compound; symmetry; case; method; remark; result
CuAsS2; Pnma, #62; -; DFT (PBEsol); -; "transverse sound velocity v_t of the polycrystalline aggregate 2.612 km s⁻¹; elastic Debye temperature θ_D 327.6 K"
cesium lithium arsenide CsLi2As; R-3m, #166; -; vdW-DF2; -; mean atomic volume 29 Å³/atom
cobalt aluminum germanide Co2Al2Ge; P-3m1, #164; -; HSE06 hybrid DFT; -; "mean density of states in a window of roughly ±0.2 eV centred on E_F 0.431 states/eV per atom; shear modulus (VRH average) 99.88 GPa; isotropic Young's modulus in the Voigt–Reuss–Hill (VRH) scheme 250.7 GPa; elastic stiffness constant C11 303.1 GPa; elastic stiffness constant C12 128.8 GPa; elastic stiffness constant C13 89.83 GPa"
scandium indium aluminum nitride Sc3In3AlN7; R3m, #160; -; r2SCAN meta-GGA; -; "a-axis lattice constant 3.197 angstrom; lattice parameter c 54.46 angstrom; crystal density 6.245 g cm⁻³; mean distance to the closest neighbouring atom 2.231 angstrom"
LaScIn intermetallic; P4/nmm, #129; -; r2SCAN+SOC; -; mean atomic volume 30 Å³/atom
mercuric molybdate (HgMoO4); C2/c, #15; under uniaxial strain of +2.4% in the [100] direction; LAK; -; calculated smallest direct gap 2.769 eV
Ni2B; I4/mcm; +1.2% uniaxial strain along [001]; PET-OMAD-S (machine-learned potential); -; lowest zone-centre optic mode frequency (negative when imaginary) 141.7 cm-1
magnesium zinc telluride MgZn4Te5; I-4m2, #119; -; HSE06 hybrid DFT; -; lowest zone-centre optic mode frequency (negative when imaginary) 38.54 cm-1
Ir4PdAuZn6 intermetallic; I4/mmm, #139; -; DFT (PBEsol); -; "transverse sound velocity v_t of the polycrystalline aggregate 2.290 km s⁻¹; elastic Debye temperature θ_D 319.6 K"
copper gallium aluminum sulfide Cu2GaAlS4; I-42m, #121; -; DFT-LDA; -; calculated smallest direct gap 0.927 eV
Tl2SiCl6; Fm-3m, #225; -; DFT (PBEsol); -; enthalpy of formation -1.1 eV per atom
magnesium copper silver antimonide Mg4CuAg3Sb4; P-43m, #215; -; HSE06 hybrid DFT; doubtful: it includes the strain energy of another functional's geometry; enthalpy of mixing ΔH_mix from the F-43m end members MgAgSb and MgCuSb 1.185 meV per atom